At the r2SCAN meta-GGA level, tetragonal Au2RbK in P4/mmm (remark: without LO-TO splitting) shows a maximum zone-center phonon frequency (no LO-TO splitting) of 132 cm^-1.

According to HSE06 hybrid DFT, stannite-type AZTS has a calculated Eg^dir of 1.381 eV.

At the PBE0 level, orthorhombic Sb2O2S in Pnnm shows a calculated bandgap energy of 1.81 eV.

According to DFT (PBEsol), TiVMo2O6 in R3 (+3.6% biaxial strain in the (0001) plane) (remark: doubtful: it relaxed to a cell whose proportions differ from the given one's by over 8%) has a lowest optical phonon frequency at Γ (imaginary shown as negative) of -80.08 cm^-1.

According to DFT (PBEsol), rhombohedral Ag3SF in R3 (remark: without LO-TO splitting) has a maximum zone-center phonon frequency (no LO-TO splitting) of 295 cm^-1.

According to SevenNet-0 (machine-learned potential), Mn5Ru in Cmmm (remark: doubtful: it relaxed to a cell whose proportions differ from the given one's by over 8%; without LO-TO splitting) has a maximum zone-center phonon frequency (no LO-TO splitting) of 300 cm^-1.

At the HSE06 hybrid DFT level, ScIr2Ga in Fm-3m (remark: without LO-TO splitting) shows a maximum zone-center phonon frequency (no LO-TO splitting) of 300 cm^-1.

According to r2SCAN meta-GGA, trigonal YCa2S3 in P-3m1 has a V/N of 22.2 Å^3/atom.